- 4H-SiC [P63mc], Be on Si's site next to Ga on Si's site, 4H polytype, charge 0, spin 1/2, on the hexagonal site of Si and the hexagonal site of Si, about C1 symmetry, nucleus: Ga with 4 C at 1.97 to 2.09 Å, part of the defect, 3.57 Å from the atom with the most spin: PBEsol on HSE06 geometries (remark: not fully relaxed; probably depends on the cell's size) ⁶⁹Ga nuclear quadrupole coupling eQV_zz/h 32.4 MHz, Voronoi spin population of the atom 0.005 electrons
- corundum (aluminium oxide), Co_{Al} defect, spin magnetic moments of 0 and 1 μB in charge states 0 and -1, respectively, metastable in charge state -1: HISS (remark: a lower electronic state was found; such values missed their lab check) relaxation energy in charge state 0, from the equilibrium geometry of charge state -1 1.58 eV, S (q = 0, from the q = -1 geometry) 20, effective phonon energy at charge 0, 0/-1 configuration coordinate 71 meV, relaxation energy in charge state -1, from the equilibrium geometry of charge state 0 1.63 eV, S (q = -1, from the q = 0 geometry) 22, effective phonon energy at charge -1, 0/-1 configuration coordinate 67 meV
- Al0.25Ga0.75N capped with SiO2 on its polar surfaces, Ga atom (bonded to 3 N at 1.91 to 2.00 Å and 1 O at 1.94 Å; bonded to the added O; 1.2 Å into the Al0.25Ga0.75N from the interface at the N face (000-1) of Al0.25Ga0.75N) at an N dangling bond (backed by two Al and one Ga) with O in place of the N (charge 0; 1.0 Å into the Al0.25Ga0.75N from the interface at the N face (000-1) of Al0.25Ga0.75N) in a stack: r²SCAN ΔSCF on HSE06 geometries (remark: atoms' shifts narrowly missed their lab check; one small model of the interface) Ga 2p CLS vs. the same atom with the defect absent 0.35 eV
- the reaction Pt(CH3)3(Cp)* → Pt(CH3)3* + (Cp)* on Si-terminated PtSi(011) (axes b < a < c) precovered with 5.7 I per nm², 1.58 nm² cell: rev-vdW-DF2 (remark: this method missed its lab check on clean surfaces' barriers; the surface itself rearranges; the layer rearranges into a higher form than its reference, and a lower one may exist) forward activation barrier from the adsorbed reactant 1.09 eV, ETS − E(gas-phase reactant) 0.66 eV
- Ta on Hf's site near the interface of amorphous HfO2 on amorphous SiO2, 0.1 Å into the amorphous HfO2 from interface 2, at a site bonded to 7 O, Fermi level at the VBM of amorphous HfO2, against bcc Ta and hcp Hf: HISS (remark: one site in one model; includes a wider rearrangement of the stack; a hybrid's energy for a metal is a doubtful reference; not checked against measurements) formation energy of the +1 charge state -1.65 eV, formation energy of the 0 charge state 3.17 eV, formation energy of the -1 charge state 7.99 eV
- zinc-blende gallium monoarsenide, Pt_{Ga} defect, charge +1, spin 1, about Cs symmetry, nucleus: As with 4 Ga at 2.45 to 2.46 Å, 6.2 Å from the atom with the most spin, mean of 2 alike, the higher in isotropic coupling's size of 2 such: r²SCAN on HSE06 geometries (remark: the ground state is unsure; sensitive to the k-mesh) ⁷⁵As nuclear quadrupole coupling constant 13.0 MHz, Voronoi spin population of the atom 0.027 electrons
- CaTiO3 in the perovskite structure with 1 Nd and 1 Al substituting for Ca and Ti, respectively, per 8 f.u., one special quasirandom structure, stress-free geometry, space group P1, pseudocubic a ≤ b ≤ c, mechanically clamped single domain at 0 K: LDA (remark: the same calculation in r2SCAN+rVV10 missed its lab check; the perovskite cell's tilts and polarity may come from its cation order; the cell is polar, so this may be a frozen ferroelectric's response; r2SCAN+rVV10 overestimates undoped CaTiO3's permittivity) smallest principal component of the static permittivity tensor 99.2, second-largest eigenvalue of the total (electronic + ionic) dielectric tensor 103, maximum principal static relative permittivity 124
- 4H polytype of SiC (P6₃mc) in which vanadium occupies 1.56% of the silicon sites (7.6×10²⁰ dopants per cm³), neutral dopants periodically arranged on quasi-cubic sites (4 C neighbors, Cs symmetry), undoped lattice constants from r2SCAN, SOC omitted: HSE06 on r²SCAN geometries (remark: not checked against measurements; another form is close in energy, and other methods may prefer it; other states lie between the host-like edges) calculated change in the gap between the host-like VBM and CBM on doping 0.002 eV, calculated HOMO–LUMO gap of the doped supercell over the sampled k-points 2.406 eV
- gaseous Mo(PF3)2, name: bis(trifluorophosphine)molybdenum: binary-encounter-Bethe (BEB) theory on G0W0 levels//ωB97X-D3(BJ) (remark: not checked against measurements; a ground state's spin is unsure) total cross section for ionization by electron impact at 50 eV 17.1 Å², total cross section for ionization by electron impact at 70 eV 18.9 Å², total cross section for ionization by electron impact at 100 eV 19.2 Å², total cross section for ionization by electron impact at 200 eV 16.5 Å², total cross section for ionization by electron impact at 500 eV 10.4 Å², total cross section for ionization by electron impact at 1000 eV 6.51 Å²
- HfO2:Y (Pca2₁, 12.5% cation-site substitution, 3.12% of O sites vacant for charge balance), (001) film, 0% biaxial strain, Hf28Y4O62 SQS cell, homogeneous polarization switching with polar and spacer layers interchanged: r2SCAN (remark: not checked against measurements) polarization reversal barrier 49.9 meV per formula unit, ΔE between final and initial polarization states, E_final − E_initial, with dopants kept on their original sites 41.0 meV per formula unit, ½ΔP on switching, c-axis component 41.4 μC cm⁻²
- amorphous phase of In-Ga-Zn-O with 1:4:1 cation stoichiometry, O atom (bonded to 1 In and 2 Ga; 2.71 Å from the defect) at an O vacancy holding one H (charge -1; as H on metal; the missing O was bonded to 3 Ga; nearest metals Ga at 1.6 Å, Ga at 1.7 Å, Ga at 2.1 Å, Ga at 3.4 Å and Ga at 3.5 Å): r2SCAN (remark: such values missed their lab check; a learned potential made the glass; metals trap two of the electrons, and in HSE06 such forms are almost never as stable as charge +1) ¹⁷O quadrupole coupling constant (C_Q) 3.64 MHz, asymmetry parameter η of the electric field gradient tensor 0.14
- CHC(O)O* → CC(O)O* + H* on Ir(100): r²SCAN+rVV10//rev-vdW-DF2 (remark: the same calculation in rev-vdW-DF2 missed its lab check) forward activation barrier from the adsorbed reactant 1.03 eV